{"formula": "MgZn2BeO4", "sg": "I-42m, tetragonal", "xc": "derived from HSE06, and from the study of doping limits (r2SCAN, against HSE06's band edges)", "separation of the n-type and p-type Fermi-level pinning energies [eV]": 3.92}